Cs₂HgSnSe₄ [I4̄2m]
functional: HSE06
calculated direct band gap: 2.42 eV